Simulation summary

Q: What does DFT (r2SCAN) give for an Ag-on-Zn substitution in trigonal MgZnO2 (P3m1, no. 156) (1 in 9)?
A: The total spin moment m_s of the cell is 1 μB and the maximum spin magnetic moment on a single atom is 0.285 μB.

Q: What does DFT (PBE) give for monoclinic AlGa3B2P6 (Pm, no. 6)?
A: The mean nearest-neighbour (NN) distance of gallium for a coordination number of 4 is 2.337 Å and the mean nearest-neighbour (NN) distance of aluminum for a coordination number of 4 is 2.356 Å.

Task: estimate the DFT (PBEsol) result for the monoclinic CoCu(100) surface (C2/m, no. 12) (12.1 Å film).
Answer: surface energy σ 2.04 J m-2

Task: estimate the MACE-MPA-0 (machine-learned potential) result for Mg3CdO4 (Pm-3m).
Answer: θ_D from elastic constants 607.5 K